With DFT-PBEsol, we obtain for a (100)-oriented film of TaW (about 10 Å thick) a unit-cell parameter a of 4.508 Å, a cell length b of 4.573 Å, an average nearest-neighbor distance of 2.693 Å and a geometric thickness (center to center of the outermost atoms) of 7.903 Å.